Simulation summary

DD-RSH-CAM predicts that Al on Si's site in kyanite (Al2SiO5) [P-1] (site 2i at 0.31 0.29 0.67) (remark: further charges may be stable) has a ZPL position for electron capture by a center of charge 0 of 7.20 eV, a Franck-Condon shift dFC for capture of an electron by a center of charge 0 of 1.84 eV, an average phonon energy for electron capture in charge state 0 of 76 meV, a Huang–Rhys factor S (lower bound, electron capture, q = 0) of 24.2, a classical nonradiative multiphonon (NMP) barrier for electron capture in charge state 0 of 3.90 eV and a luminescence band maximum for radiative capture of an electron by the defect with charge 0 of 5.36 eV.
DFT-HSE06 predicts that the N–N complex (N(O)–N(O)) in α-Al2O3 [R-3c] (remark: the host may rearrange around N_O–N_O(+3)) has a magnetic moment (q = +3) of 1 μ_B.
DFT-r2SCAN predicts that the (001) surface of K2NiF4-type Ca2GeO4 [I4/mmm] (ending in O over Ca) has a surface relaxation Δz of the outer O atoms (relative to the slab center, outward positive) of 0.00 Å.
DD-RSH-CAM predicts that an O vacancy (V(O)) in Lu3ScO6 [R-3] (at (0.03, 0.21, 0.4), Wyckoff 18f) has a (2+/1+) defect level above the top of the valence band of 3.89 eV, a (2+/1+) defect level below the bottom of the conduction band of 3.42 eV, a (1+/0) defect level above the top of the valence band of 5.00 eV, a (1+/0) defect level below the bottom of the conduction band of 2.32 eV, a (0/1-) defect level above the top of the valence band of 6.92 eV and a (0/1-) defect level below the bottom of the conduction band of 0.40 eV.
DFT-r2SCAN gives a dilute Sr solute in Hf5TaC6 [C2/m] (remark: it replaces Hf) a heat of solution ΔH_sol at the solubility limit of 4.01 eV and a misfit volume ΔV of 10.2 Å³ per solute atom.
r2SCAN with HSE06 band edges gives a native O interstitial (O(i)) in Rb4ThMo4O16 [C2/c] (in the growth limit that most favours this defect) (remark: further charges may be stable) an energy of defect formation with the Fermi level at the gap centre of 2.03 eV.
DFT-r2SCAN gives the (100) facet of Sm3Ir2Si2 [Cmcm] (terminated by Sm3Ir2Si2 over Sm3Ir2Si2) an electron work function of 3.56 eV.
DFT-HSE06 predicts that the (001) surface of AgPdRhO4 [Imma] (ending in 2 O over 2 Rh, from the bulk band edges) has an ionisation energy of 6.04 eV.
DFT-r2SCAN predicts that the (010) facet of CrB-type ScSi (terminated by Sc over Si) has an electron work function of 2.57 eV.
DFT-r2SCAN predicts that the dilute limit of Cu doping in TiN (remark: it replaces Ti; with a chemical potential of -2.86 eV for the replaced atom) has a heat of solution ΔH_sol from the pure element of 1.72 eV.
DFT-r2SCAN gives a small electron polaron in alpha-P3N5 [C2/c] an energy gain upon self-trapping of 0.84 eV, a trap level below the conduction band edge of 2.92 eV, a lattice distortion energy of 2.08 eV and a hopping barrier of 0.70 eV.
DFT-HSE06 gives a Cu interstitial (Cu(i)) in Sb2(SO4)3 [P2_1/c] a (2+/1+) defect level above the top of the valence band of 1.87 eV, a (2+/1+) defect level below the bottom of the conduction band of 3.71 eV, a (1+/1-) defect level above the top of the valence band of 4.05 eV and a (1+/1-) defect level below the bottom of the conduction band of 1.53 eV.
r2SCAN+rVV10 predicts that the (112) facet of CuAu-ordered In0.5Al0.5As (terminated by As over InAl, from the bulk band edges) has an electron affinity (EA) of 4.03 eV.
r2SCAN+rVV10 predicts that Ca4Se3 [R-3m] has a heat of formation of -1.95 eV/atom.
r2SCAN+rVV10 with HSE06 band edges predicts that Li incorporated on the Ca sublattice (Li(Ca)) in C12H16CaK2N12O16 [C2/m] (remark: further charges may be stable) has a (0/1-) defect level above the top of the valence band of 2.25 eV and a (0/1-) defect level below the bottom of the conduction band of 3.95 eV.
r2SCAN with HSE06 band edges gives ordered CuAlSe1.5S0.5 [C2] a p-type doping limit above the VBM of -0.23 eV and an n-type doping limit (E_CBM − EF) of 1.21 eV.
r2SCAN with HSE06 band edges gives a native Li interstitial (Li(i)) in Li8N2Te [I4_1md] (in the growth limit that most favours this defect) an energy of defect formation with the Fermi level at the gap centre of 0.88 eV.
DFT-HSE06 predicts that As diffusing interstitially in anatase TiO2 [I4_1/amd] (charge state +5) has a migration energy (Em) for three-dimensional transport of 1.86 eV.
r2SCAN+rVV10 predicts that the (001) surface of AgInAl4Te8 [C2] (ending in Te over Al, Te, Te and InAl, from the bulk band edges) has an ionisation energy of 5.17 eV.
DFT-r2SCAN gives the (10-10) facet of hexagonal K2GeF6 [P6_3mc] (terminated by a half-occupied layer of K over F, from the bulk band edges) an ionisation energy of 8.03 eV.
DFT-HSE06 gives Sb incorporated on the Sn sublattice (Sb(Sn)) in La2SnS5 [Pbam] a (1+/0) defect level above the top of the valence band of 0.43 eV, a (1+/0) defect level below the bottom of the conduction band of 0.16 eV, a (0/1-) defect level above the top of the valence band of 0.50 eV and a (0/1-) defect level below the bottom of the conduction band of 0.10 eV.
r2SCAN+rVV10 gives SrNi [R-3m] a volume per atom of 28.1 Å³/atom.
DFT-r2SCAN gives the (010) facet of Pt2NiGe [Fmmm] (terminated by a half-occupied layer of Pt over Ni) a surface energy σ of 1.95 J m⁻².
DFT-r2SCAN gives the (110) facet of Ag2CuGeS4 [I-4] (terminated by a half-occupied layer of S over AgCu) an electron work function of 5.46 eV.